First-principles data

Formula  Case  Method  Remark  Largest local spin magnetic moment μ_spin [Bohr magnetons]
wolframite-type scandium orthotantalate  hydrogen substitutional on oxygen (next to 2 Sc and 1 Ta), 1 out of 16  PBEsol  doubtful: two programs disagree under PBEsol  0.282